Simulation summary

ZrMo2SiC4 [P3m1] | TPSS | computed E_gap: 0.0 eV
Ca2Sc3GaTe8 [Pm], on the lattice of Ca2Al3GaTe8 | DD-r2SCANH | computed E_gap: 1.8 eV
ZrSnPtS4Se2 [No. 8] | SCAN+rVV10 | computed E_gap: 0.7 eV
Ti4Nb7Mo [No. 139] | DFT (PBEsol) | computed E_gap: 0.0 eV
ScZrSi2As2 [No. 99] | r2SCAN+SOC | computed E_gap: 0.0 eV
HfSe [No. 109] | DFT (LDA) | computed E_gap: 0.0 eV
LiCaP [No. 189] | SCAN | computed E_gap: 1.8 eV
InBiS2 [No. 12], at 2 gigapascals | hybrid DFT (HSE06) | computed E_gap: 0.0 eV
Ta2CoP [Amm2] | hybrid DFT (HSE06) | computed E_gap: 0.0 eV
ZrTiW4Mo6 [C2/m] | hybrid DFT (HSE06) | computed E_gap: 0.0 eV
Ca2ScS3 [P-3m1], on the lattice of Ca2YS3 | DFT (r2SCAN) | computed E_gap: 0.0 eV
ZnAl2SnN4 [No. 82], in the ZnGa2SnN4 lattice | DFT (LDA) | computed E_gap: 1.6 eV